Computed values

We ran rVV10 on C10H10AuN2Te8 in P-1 (remark: without LO-TO splitting) and found that its highest-frequency Γ mode without LO–TO splitting is 3030 cm⁻¹.

We ran r2SCAN on Ti2NbCu6 in P6/mmm and found that its formation energy from the elements is -0.1 eV per atom.

When Zr3NiGa2Al3 in P-62m is calculated with r2SCAN, the computed bandgap energy is 0.0 eV.

We ran r2SCAN on LuPt2Al2 in P4/nmm (+1% axial strain in the [110] direction) and found that its unit-cell parameter a is 4.099 Å, its unit cell dimension c is 10.61 Å, its theoretical density is 11.53 g/cm³, its ⟨dNN⟩ is 2.588 Å, its minimum first-shell coordination distance d_min of Al is 2.417 Å and its distance from aluminum to the furthest atom in its first coordination sphere is 2.528 Å.